Calculated properties

compound & space group & case & functional & result \\
\hline
(0001)-oriented Mn$_2$Ru$_6$N surface & No. 164 & - & r²SCAN & surface energy γ 2.29 J m-2 \\
Y$_3$Au$_3$Bi$_4$ & No. 220 & temperature: 300, bands: hse06, carriers: holes, doping: 19 & AMSET without the carriers' screening of phonons (r2SCAN's bands fitted to HSE06's, without spin-orbit coupling) & S (AMSET, p = 10¹⁹ cm⁻³, T = 300 K) 461 μV/K; maximum p-type power factor at 300 K from AMSET 129.3 μW/(cm K²); maximum p-type power factor along the best axis at 300 K from AMSET 129.3 μW/(cm K²); ratio of the maximum p-type power factor along the best axis to the worst-axis power factor at the same carrier concentration (AMSET, 300 K) 1.0; maximum p-type thermoelectric figure of merit at 300 K (assumed κ$_L$) 1.80 \\
ordered SnSb$_{0.5}$As$_{1.5}$ & No. 44 & - & r2SCAN+rVV10 & E$_f$ -0.04 eV atom⁻¹ \\
CdBe$_2$Te$_3$ & No. 136 & - & r2SCAN+rVV10 & V/N 27.1 Å³ per atom \\
(100)-oriented Au$_2$Cd$_3$ surface & No. 63 & - & r²SCAN & workfunction 3.91 eV \\
TaWAs$_2$ & No. 187 & - & r2SCAN, with independent particles & extinction coefficient k of the film at 193 nm 2.77; thin-film refractive index (n) at λ = 193 nm 2.47; film thickness required to reach an optical density of 3 at 193 nm 37 nm \\
Ti$_3$O$_4$F$_4$ & No. 21 & - & r2SCAN+U & density 3.48 g/cm³; decomposition energy ΔE$_d$ (compound minus competing phases) 117 meV per atom \\
W4PCl11 & C2/m & - & r2SCAN+U+rVV10 & density 4.81 g/cm³; decomposition energy ΔE$_d$ (compound minus competing phases) 79 meV per atom \\